DFT results

| formula | symmetry | case | method | remark | result |
|---|---|---|---|---|---|
| SiHI3* → SiHI2* + I* on the Si-terminated Mo5Si3(110) surface | - | - | optB88-vdW//rev-vdW-DF2 | the same calculation in rev-vdW-DF2 missed its lab check; it probably has a faster way to split; DFT didn't follow the whole path | forward activation barrier from the adsorbed reactant 0.14 eV; saddle-point energy with respect to the gaseous reactant -0.78 eV |
| ZB gallium arsenide | - | N interstitial defect, spin-polarized, total moment 1 μB at charge state 0 and 0 μB at charge state -1 | r2SCAN meta-GGA | such barriers missed their lab check, and real ones can be far lower | classical electron capture barrier at charge 0 from the configuration coordinate diagram 0.03 eV; nonradiative electron capture barrier in the Marcus approximation, charge state 0 before capture 0.01 eV; activation barrier for capture of a hole at charge -1, Marcus model 0.07 eV |
| diamond(111) covered by a monolayer of H, one per top C atom | - | reaction C-H* + ZnEt2 → C-ZnEt* + C2H6 (ligand exchange on a hydrogen-ended surface), in-plane supercell area 0.88 nm² | HSE06-D3(BJ)//r²SCAN+rVV10 | not checked against measurements | ΔE‡ (from the adsorbed state) 2.78 eV; relative energy of the transition state (zero = separated reactants) 2.24 eV; activation energy of the reverse reaction starting from the adsorbed products 2.74 eV; effective energy barrier including the desorption step (largest climb from any state to any later state) 2.78 eV |
| amorphous In-Ga oxide (In:Ga = 3:1) | - | H atom (neighbours Ga at 1.55 Å (which has 3 O), In at 2.41 Å (5 O); nearest O at 2.61 and 2.65 Å) at an O vacancy holding two H (charge 0; as two H on metals; the missing O was bonded to 2 In and 2 Ga; nearest metals Ga at 1.8 Å, In at 2.3 Å, Ga at 2.5 Å, In at 2.6 Å and Ga at 3.5 Å) | r2SCAN meta-GGA | such values missed their lab check, which had only other elements; a learned potential made the glass | C_Q(²H) 0.081 MHz; EFG asymmetry parameter η 0.14 |
| zinc-blende GaP | F-43m | Si on Ga's site next to a vacancy of P, charge +1, spin 1/2, about Cs symmetry | HSE06 hybrid DFT | this charge is never the stable one | net unpaired spin on all gallium atoms combined 0.31 electrons; net unpaired spin on all phosphorus atoms combined 0.31 electrons; net unpaired spin on all silicon atoms combined 0.38 electrons |
| adsorbate-free Ru (0001) facet | - | C atom (bonded to 3 C and Hf) of intact adsorbed Hf(MeCp)2Me(OMe), areal coverage of 0.63 per square nanometer | r²SCAN on r²SCAN+rVV10 geometries | partly dissociated, with a bond stretched by over 18%; at best metastable, as a reacted form is lower | Bader atomic charge q(C) in the electronic ground state -0.01 e; final-state partial charge on C from Bader analysis, including the charge of the core hole -1.26 e; Bader electrons gained by the adsorbate upon core-hole creation (overestimates the charge transfer) 0.74 |
| a-InGaZnO4, initially bare, with O swapped for 2 F at 0.9 nm⁻² | - | recoil ejection of F from the surface, kick along the outward normal to the F atom, which has 1 F-In and 1 F-Ga bonds to the surface and is outermost, 1.16 nm² cell at 0 K | r²SCAN molecular dynamics | not checked against measurements; a learned potential made the glass | threshold energy for recoil ejection 6.35 eV; ratio of the threshold recoil energy Tth to the fixed-atom removal energy E_rem 1.10 |
| hydroxylated (-111) surface of monoclinic HfO2 (2.3 terminal OH/nm², 2.3 bridging OH/nm², 2.3 H2O/nm²) | - | surface O atom (bonded to H and Hf, and to Ga of the adsorbate; accepting an H bond from O; 0.3 Å below the adsorbate-free surface's top heavy atom) beside the adsorbed product of the step O-H* + GaMe3 → O-GaMe2* + CH4, areal coverage of 0.76 per square nanometer | r²SCAN+rVV10 | the product may have lower forms | d(O–H) 0.96 angstrom; d(O–Hf) 2.17 angstrom; bond length between surface O and adsorbate Ga 1.99 angstrom; H···acceptor distance of the hydrogen bond accepted from O 2.18 angstrom |
| β-ZrF4(100) slab | - | ligand transfer F* + SiCl4 → Cl* + SiFCl3, which hands Cl to a top Zr atom (originally bonded to 6 F; already with 1 Cl in place of as many F), 1.54 nm² slab cell | ωB97M-V//r²SCAN+rVV10 | not checked against measurements | ΔE_ads before reaction (negative if bound) -0.58 eV; overall reaction energy, separated reactants to separated products -0.06 eV; reaction energy from the separated reactants to the adsorbed products, before desorption -0.53 eV; ΔE_des of the gaseous product 0.47 eV |
| HfSiO4 | I41/amd | Y on Hf's site next to interstitial H, in its lowest form at each charge | HSE06 hybrid DFT | the pair may not be bound; not checked against measurements | lowest eigenvalue of the elastic dipole tensor in charge state -2, with the Fermi level at the VBM (positive for lattice expansion) 11.3 eV; elastic dipole tensor, middle principal component, q = -2, EF at VBM, positive if the defect expands the lattice 18.3 eV; highest elastic dipole principal value for the defect with charge -2, Fermi level at the top of the valence band (expansion positive) 26.2 eV |
| 3C-silicon carbide | - | vanadium atom occupying a Si lattice site, 3C polytype, 0 charge state, spin 1/2, roughly D2d symmetry | PBEsol on HSE06 geometries | not a gapped ground state in this method | net unpaired spin on all carbon atoms combined 0.05 electrons; net unpaired spin on all silicon atoms combined 0.28 electrons; net unpaired spin on all vanadium atoms combined 0.67 electrons |
| wurtzite ZnO | P63mc | vacancy of Zn next to interstitial H, net spin 1 μB at charge 0 and 0 μB at charge -1 | HSE06 hybrid DFT | from an extrapolated curve; such barriers missed their lab check, and real ones can be far lower | nonradiative electron capture barrier in the Marcus approximation, charge state 0 before capture 0.48 eV; hole capture barrier Eb (classical, CCD, initial charge state q = -1) 0.01 eV; activation barrier for capture of a hole at charge -1, Marcus model 0.00 eV |